At the Stillinger-Weber (force field) level, Hg7S2Se2Te3 (R3m) (remark: without LO-TO splitting) shows a top optical phonon of 326 cm⁻¹. At the SevenNet-l3i5 (machine-learned potential) level, rhombohedral Cd7BeS7Se (R3m, no. 160) shows an elastic constant C44 of 12.75 GPa, a Poisson's ratio (Hill average) of 0.376, a longitudinal speed of sound in a polycrystal of 3.991 km/s, a transverse speed of sound in a polycrystal of 1.780 km/s and an elastic Debye temperature of 204.1 K. According to rVV10, orthorhombic C6H2Cl2N2O (P212121, no. 19) has an energy of formation of 0.00 eV per atom. At the r2SCAN+D4 level, C8H6N2O2S4 (P-1) shows an energy of formation of -0.20 eV per atom. According to HISS+SOC, tetragonal ScPt5Sb (P4/mmm, no. 123) (+1.2% axial strain in the [100] direction) has a density of states within about 0.2 eV of the Fermi level of 0.092 states/eV per atom, an energy relative to the unstrained cell of 1.261 meV/atom and a uniaxial stress, positive in tension of 2.028 GPa. According to revTPSS, orthorhombic magnesium orthogermanate (Cmc21, no. 36) (fixed Mg2SiO4 cell) has a mean electron mass of 0.35 electron masses. According to DFT-r2SCAN, tetragonal PtPd8 (I4/mmm, no. 139) has a density of states within about 0.2 eV of the Fermi level of 2.002 states/eV per atom. According to rVV10, monoclinic C2As2F12N2Te4 (P21/c, no. 14) (at a pressure of 4 GPa) has a volume of 16.0 Å³ per atom. At the TASK level, orthorhombic BaGaBO4 (Pnma, no. 62) (remark: doubtful) shows a hole mass (harmonic mean over directions) of 2.481 m_e. According to PET-OMat-S (machine-learned potential), RbCuAg2Se2 (C2/m) has a lowest optical phonon at the zone centre (negative if imaginary) of 40.83 cm⁻¹. At the optB86b-vdW level, TiZnIn2 (P4/mmm) shows a volume of 18.6 Å³ per atom. According to DFT-PBEsol, Fe7Pt (I4/mmm) has a lowest optical phonon at the zone centre (negative if imaginary) of 143.4 cm⁻¹. At the DD-RSH-CAM level, triclinic Cu2ZnCdGa2S6 (P1, no. 1) ((001) in-plane biaxial strain of -1.2%) shows a computed smallest direct gap of 2.263 eV. According to WC, tetragonal V2Fe3Al (P4/mmm, no. 123) has a volume of 11.5 Å³ per atom. According to DFT-HSE06, Cu4ZnCdSn2S8 (C2) (+1% biaxial strain in the (001) plane) has a longest distance from Sn to its first shell of neighbours of 2.444 Å and a strain normal to the (001) plane of -0.749 %. At the PBEsol+DMFT level, FeZrF6 (P4/mmm) (P4/mmm order with 67% unlike pairs) shows a largest lasting moment of a d shell in the paramagnet of 3.920 μB and a largest instantaneous moment of a d shell of 3.931 μB.